formula & symmetry & method & mixing energy relative to CdO and MgO in the F-43m structure [meV atom⁻¹] \\
\hline
Mg3CdO4 & P-43m & RPBE & 11.22 \\